When randomly placed interstitial C atoms in CoAl (Pm-3m) (2.8 per 100 lattice sites, begun with parallel moments) is calculated with PBEsol, the typical spacing from one carbon atom to the closest other carbon atom is 4.41 Å, the typical nearest-neighbor distance from C to Al is 2.07 Å, the typical nearest-neighbor distance from C to Co is 1.70 Å, the typical spacing from one aluminum atom to the closest other aluminum atom is 2.79 Å, the typical nearest-neighbor distance from Al to Co is 2.42 Å and the typical spacing from one cobalt atom to the closest other cobalt atom is 2.81 Å.
We ran ωB97M-V//ωB97X-D3(BJ) on the gas-phase dissociation LaCp2Br⁺ → LaCpBr⁺ + Cp (remark: not checked against measurements) and found that its 0 K dissociation energy is 1.56 eV.
We ran r2SCAN + one-dimensional multiphonon theory with HSE06 coupling on a substitutional ruthenium impurity at the zinc site (Ru_{Zn}) in wurtzite zinc(II) oxide (P6₃mc) (net magnetization 5 μB (q = +1), 4 μB (q = 0)) (remark: one charge would lose its carrier to a band; the carrier changes its orbital on the way; from an extrapolated curve; other routes probably dominate; depends on where the coupling is taken; such values missed their lab check badly, and real capture can be far faster) and found that its direct multiphonon-emission cross section for conduction-band electron capture at 300 K, q = +1 is 4.1e-21 cm².
When an O atom (bonded to 1 In and 2 Ga; 2.51 Å from the defect) at an O vacancy (charge +2; the missing O was bonded to 1 In and 2 Ga; nearest metals Ga at 2.4 Å, Ga at 2.6 Å, In at 2.6 Å, In at 3.0 Å and Ga at 3.1 Å) in In-Ga-O in the amorphous phase (In:Ga at. ratio 1:5) is calculated with r2SCAN (remark: such values missed their lab check; a learned potential made the glass; includes a lasting rearrangement of the glass), the C_Q(¹⁷O) is 5.46 MHz and the quadrupolar asymmetry parameter η_Q is 0.45.
When the wet-etch step in which H₃PO₄ in water breaks the Ge-O bond of the GeO₂ cluster model Ge(OH)₃-OGe(OH)₃ (associative pathway, 2 additional explicit waters, etchant concentration 1 mol/L) is calculated with r2SCAN-D4/SMD//B3LYP-D4 (remark: this method missed its lab check), the Gibbs free energy change from the separated reactants to the product complex at 25 °C is 1.6 kJ/mol.
We ran ωB97M-V//ωB97X-D3(BJ) on the gas-phase reaction In(CH₃)F₂ + HF → InF₃ + CH₄ (remark: this method missed its lab check on activation energies) and found that its 298 K activation enthalpy for the singlet channel measured from the separated-reactant asymptote is 56.5 kJ/mol.
We ran r2SCAN on vanadium diffusion by exchange with a vacancy in trimolybdenum silicide (Pm3̄n) (substituting for Mo, as a complex with a vacant Mo site) (remark: not checked against measurements; activation energies built on it missed their lab check) and found that its 3D migration barrier is 3.03 eV and its highest saddle-point energy for solute jumps, relative to the most stable solute–vacancy pair is 3.03 eV.
When interstitial Br in Cu (Fm-3m) (another low site, Br takes a site of Cu and pushes that atom out, Br next to 9 Cu, host Cu displaced off the lattice sites, 0.53 Å from the nearest ideal Cu site) is calculated with RPBE on rescaled r2SCAN geometries (remark: not checked against measurements; the small cell strains the interstitial, raising its energy), the energy relative to r2SCAN's most stable site (Br next to 6 Cu, host Cu displaced off the lattice sites), without zero-point energy is 0.05 eV.
We ran r2SCAN on Sb at the Σ17 (530)[001] symmetric tilt boundary in bcc Mo (solute swapped for a Mo atom 0.5 Å from the plane of the boundary, one per 0.87 nm² of boundary area) (remark: this method missed its lab check) and found that its impurity segregation energy with respect to the substitutional position in bulk Mo (negative = attractive) is -0.49 eV.
We ran r2SCAN ΔSCF on r2SCAN+rVV10 geometries on a C atom (in C2H3O2; bonded to 2 O and C) of the adsorbed product of the step OH* + AcOH → OAc* + H2O on hydroxylated hexagonal La2O3(0001), with 10.0 OH per nm² (coverage 0.83 per nm²) (remark: its lab check passed, but had no case like this; one of several forms of this termination; the surface is metastable, as it has a lower form; the product may have lower forms; a little less sure, as it converged slowly) and found that its C 1s core-level binding energy (CLBE, from the surface's pre-adsorption vacuum level, aligned to one measured peak) is 292.58 eV.
When a substitutional cobalt impurity at the titanium site (Co_{Ti}) in rutile titania (P4₂/mnm) (charge +2, spin 3/2, about Cs symmetry, nucleus: O with 1 Co at 1.81 Å and 2 Ti at 2.22 to 2.24 Å, 2.57 Å from the atom with the most spin) is calculated with HSE06 (remark: a lower, rearranged state exists), the site-projected net spin of p character (PAW sphere) is 0.677 electrons.
We ran r2SCAN+rVV10 on the reaction Si-O + HBr → Si-Br + H-O of one molecule with one Si-O bond in amorphous SiO2 of ordinary density, built by bond switching (at one 1.61 Å bond picked as typical, with the attacked Si bonded to 4 O, and the leaving O to 2 Si at an angle of 146° to the bond) (remark: this method missed its lab check on reaction energies; the glass is a bond-switching model; the attacked bond doesn't fully break) and found that its reaction free energy (25 °C, 1 bar of each gas) is 2.07 eV, its reaction free energy (400 °C, 1 bar of each gas) is 2.66 eV and its reaction free energy (900 °C, 1 bar of each gas) is 3.42 eV.
When an In atom (bonded to 5 O at 2.08 to 2.24 Å) in In-Zn-O in the amorphous phase (In:Zn at. ratio 1:5) (melt-quench model no. 5, without defects) is calculated with LAK on r2SCAN geometries (remark: such values missed their lab check, which had only other elements; a learned potential made the glass), the ¹¹⁵In quadrupolar coupling constant C_Q is -177 MHz.
When V_O near the HfSiO₄/Si(001) interface (2.7 Å into the amorphous HfSiO4 from interface 1, the upper (001) face of Si against HfSiO4, total charge 0, reaction: the O vacancy + H2 → 2 H on its cations) is calculated with r2SCAN + transition-state theory with a kT/h prefactor (remark: one path at one site in one model; the end differs between HSE06 and r2SCAN; not checked against measurements), the log10(k_rev/s⁻¹) with zero-point energy correction at 125 °C is 0.1 and the log10(k_rev/s⁻¹) with zero-point energy correction at 400 °C is 5.6.
When the reaction O-H* + O-Zr(NEtMe)3* → (O)2Zr(NEtMe)2* + HNEtMe (later ligand exchange; following O-H* + Zr(NEtMe)4 → O-Zr(NEtMe)3* + HNEtMe; the grafted Zr is bonded to one O and one OH of the surface) on amorphous InGaZnO4 with 6.9 OH per nm² (1.16 nm² cell) is calculated with r2SCAN+rVV10 (remark: this method missed its lab check on barriers; a higher saddle may lie on the way; may be largely strain; one patch of a glass that a learned potential made; other bonds change too; the forward barrier counts from a state in which a bond has already changed; the saddle covers only a later part of the step; the saddle may be that of another motion), the overall reaction barrier, maximum energy rise from any state to a subsequent state, including product desorption is 0.98 eV.
When a substitutional hafnium impurity at the aluminum site (Hf_{Al}) in α-aluminium oxide (R3̄c) (-1 charge state, 1 × 10²⁰ defects per cm³, excluding scattering by free carriers, isotropic average) is calculated with PBEsol (partly with r2SCAN force constants) + T-matrix and Boltzmann transport (remark: the same calculation in r2SCAN missed its lab check on dopants that give free carriers; the defect's scattering is probably a little low; may not be converged in the phonon mesh), the lattice thermal conductivity at 300 K with defect scattering from force-constant changes only is 26.5 W/mK.
When an isolated O₂ molecule on free-standing graphene with a di-vacancy rimmed by 4 substitutional O atoms is calculated with HSE06-D3(BJ) on r2SCAN+rVV10 geometries (remark: r2SCAN+rVV10 missed its lab check on the few such cases measured; partly strain, at r2SCAN+rVV10's lattice constant), the saddle-point energy for passage through the sheet, referenced to the gas phase is 4.05 eV and the ΔE‡ for passage through the sheet from the physisorption well is 4.12 eV.
When an O atom (bonded to 1 In and 3 Zn at 1.92 to 2.15 Å) in amorphous In-Zn oxide (In:Zn = 1:3) (defect-free, quenched sample 6) is calculated with LAK on r2SCAN geometries (remark: such values missed their lab check; a learned potential made the glass), the C_Q(¹⁷O) is 0.81 MHz.
We ran PBE0-D3(BJ) on r2SCAN+rVV10 geometries on the reaction Si-C + HBr → Si-Br + H-C of one molecule with one Si-C bond in bridged organosilica glass (SiCOH) with 25% CH₂ and 75% O bridges (simulated as Si₃₂C₁₆O₄₈H₃₂) (attack at the Si of one SiO2C2 unit, 1.85 Å bond taken as typical, leaving C attached to 2 H and 2 Si at 109°, 109° and 110° to this bond) (remark: the same calculation in r2SCAN+rVV10 missed its lab check on reaction energies; the glass is a bond-switching model) and found that its reaction energy ΔE referenced to the isolated molecule and the bare glass, negative if favorable is 0.37 eV.
When an O atom (bonded to 1 P at 1.63 Å and 1 Si at 1.64 Å with an angle of 135°; bonded to the added P; 5.6 Å into the amorphous SiO2 from the other interface) at a Si dangling bond (backed by three O) with P in place of the Si (charge 0; 5.9 Å into the amorphous SiO2 from the interface) in a stack of nitrided SiO₂ on (001) silicon is calculated with r2SCAN ΔSCF on HSE06 geometries (remark: atoms' shifts narrowly missed their lab check; one small model of the interface), the change in the same atom's O 1s binding energy on introducing the defect is 0.00 eV.
When a substitutional manganese impurity at the niobium site (Mn_{Nb}) in niobium trialuminide (I4/mmm) (element-rich limits at μ_i = μ_i(pure element) or where a vacancy formation energy reaches zero, other compounds neglected) is calculated with optB86b-vdW on r2SCAN geometries (remark: not checked against measurements), the Mn impurity formation energy in the Nb-rich limit, referenced to bulk Mn is 1.24 eV and the Mn impurity formation energy in the Al-rich limit, referenced to bulk Mn is -0.44 eV.
We ran optB88-vdW//rev-vdW-DF2 on the loss of one F atom from adsorbed Al(CH₃)₃F to the Pt(111) surface, leaving Al(CH₃)₃* and F* (remark: the same calculation in rev-vdW-DF2 missed its lab check; a bond is so stretched that an adsorbate may be little more than its pieces; the top lies below the separated reactants or products) and found that its forward barrier E_a,fwd, referenced to the adsorbed reactant is 1.63 eV.
We ran r2SCAN on near-interfacial O_i defect in an a-ZrO₂/a-SiO₂ stack (0.4 Å deep in a-ZrO₂ from interface 1, 1 O + 1 Zr bonded in charge state +2, 1 Si + 1 Zr bonded in charge state -2) (remark: one site in one model; includes a wider rearrangement of the stack; not converged with the cell's size; the same calculation in HSE06 missed its lab check) and found that its U_eff = E(q+1) + E(q−1) − 2E(q) at q = +1 is 0.80 eV, its U_eff = E(q+1) + E(q−1) − 2E(q) at q = 0 is 0.09 eV and its U_eff = E(q+1) + E(q−1) − 2E(q) at q = -1 is -0.24 eV.
We ran r2SCAN+rVV10 on an MFM capacitor at V = 0 (film: Pca21 Hf₀.₅Zr₀.₅O₂ (001), both electrodes: W (110)) (8 cation planes thick, ordered alloy, bcc W strained to fit the film, abrupt single-domain model, polarization counted from cubic fluorite, with Mo in place of all the outermost cations and 1 O added for each outermost cation at its top interface) (remark: not checked against measurements) and found that its top-electrode voltage needed to cancel the built-in energy bias between the two polarities, to first order is 0.98 V.